{"formula": "N-covered NiAl(110) at a coverage of 8.7 N atoms/nm², starting from the clean surface", "case": "lateral cell area of 0.92 nm²", "xc": "rev-vdW-DF2//r²SCAN+rVV10", "remark": "a rebuilt layer, which a real surface needn't reach; r2SCAN+rVV10 missed its lab check on level shifts; r2SCAN+rVV10's magnetism here may be an artefact; this coverage is unstable against its neighbours, or a lower structure was missed", "Φ [eV]": 4.08, "change in work function from the unmodified surface [eV]": -0.81}
{"formula": "AlMe2(OiPr) adsorbed on AlN(0001), with NH2 on three in four of the top Al atoms and NH3 on the rest", "case": "adsorbed without dissociation, 1.00/nm²", "xc": "r²SCAN+rVV10", "remark": "the slab has an unscreened polarization field", "d_min(Al_ads-N_surf) [Å]": 2.00, "shortest H-bond distance r(H···O), surface N-H donor [Å]": 1.87, "largest adsorption-induced change in Al-O bond length [Å]": 0.065, "largest adsorption-induced change in Al-C bond length [Å]": 0.043}